First-principles data

Within r²SCAN+rVV10, orthorhombic KNa₅P₂ [Immm] is found to have a calculated minimum direct energy gap of 0.28 eV.
Within HSE06, TlFeNpO6 [P-31c] is found to have a calculated minimum direct energy gap of 2.53 eV.